{"formula": "KScHf2O6", "sg": "Amm2", "case": "at 2.5 GPa", "xc": "GLLB-SC", "hole conductivity effective mass (directional harmonic mean) [m_e]": 2.067}
{"formula": "AgTlSe", "sg": "Pnma", "xc": "r²SCAN", "remark": "doubtful", "hole conductivity effective mass (directional harmonic mean) [m_e]": 0.606}
{"formula": "Sc₃InAl₂N₆", "sg": "No. 8", "case": "(001) plane strained biaxially by +0.75%", "xc": "r2SCAN+D3(BJ)", "remark": "doubtful", "hole conductivity effective mass (directional harmonic mean) [m_e]": 0.672}
{"formula": "LiAlTi₂O₆", "sg": "No. 25", "xc": "r²SCAN", "remark": "doubtful: two programs disagree under PBEsol", "hole conductivity effective mass (directional harmonic mean) [m_e]": 1.741}